Computed values

With sX-LDA, we obtain for the (110) Cu₂SiO₃ surface in Cmc2₁, No. 36 (thickness t = 4.7 Å) a VBM depth below vacuum of 7.63 eV.

Calculations on a neutral vacant Si site (VSi) in a sheet of SiAsS (36-atom simulation cell) with HSE06 hybrid DFT yield a VBM depth below vacuum of 5.99 eV.

With HISS, we obtain for the (010) Hg₃STe₂ surface in Cmc2₁, No. 36 (thickness t = 11.5 Å) a VBM depth below vacuum of 5.81 eV.

Calculations on a (010) film of Ag2Cu2TeO6 (about 9 Å thick (on the ordered crystal's own axes), with Zn for the outermost Cu) with BEEF-vdW yield a VBM depth below vacuum of 4.99 eV.

Calculations on a 2D form of LaFAt₂ in R3m, No. 160 (4-layer slab) with r2SCAN+D3(BJ) (remark: doubtful: the result may have an error that comes from the set-up or the analysis) yield a VBM depth below vacuum of 5.97 eV.

Calculations on the (11-20) FrK₂H₃ surface in P-3m1, No. 164 (thickness t = 8.3 Å) with MS1 yield a VBM depth below vacuum of 3.48 eV.

With GGA-PBEsol, we obtain for the (010) TiGeN₂O surface in Cc, No. 9 (thickness t = 12.0 Å) a VBM depth below vacuum of 5.26 eV.

Calculations on the (110) Fr₂Se₃ surface in Cmc2₁, No. 36 (thickness t = 13.0 Å) with TASK yield a VBM depth below vacuum of 3.59 eV.